[r2SCAN on HSE06 geometries] ferroelectric orthorhombic HfO2, O_i defect, charge -1, spin 1/2, about C1 symmetry, nucleus: Hf with 7 O at 2.05 to 2.21 Å, 2.07 Å from the atom with the most spin (remark: this charge is never the stable one; the electron may be partly the host's own; the isotropic part lacks core polarization): isotropic ¹⁷⁷Hf hyperfine coupling a = -11.1 MHz, axial ¹⁷⁷Hf hyperfine coupling b (A∥ = a + 2b) = -0.43 MHz
[HSE06 hybrid DFT] HfZrO4 in Pc, Fe on Hf's site, polar orthorhombic phase, Hf and Zr in alternate (001) planes, charge +2, spin 2, about C1 symmetry, nucleus: Hf with 7 O at 2.10 to 2.23 Å, 3.7 Å from the atom with the most spin (remark: hardly checked against measurements for such a metal; a lower, rearranged state exists; the ground state is unsure; the isotropic part lacks core polarization): isotropic ¹⁷⁷Hf hyperfine coupling a = -2.76 MHz, axial ¹⁷⁷Hf hyperfine coupling b (A∥ = a + 2b) = -0.08 MHz
[DD-PBE0 on HSE06 geometries] Hf1 O4 Si1 in I41/amd, N_O defect, charge 0, spin 1/2, about Cs symmetry, nucleus: Hf with 7 O at 2.10 to 2.29 Å and 1 N at 2.16 Å, 2.16 Å from the atom with the most spin (remark: the isotropic part lacks core polarization): isotropic ¹⁷⁷Hf hyperfine coupling a = -23.5 MHz, axial ¹⁷⁷Hf hyperfine coupling b (A∥ = a + 2b) = -1.19 MHz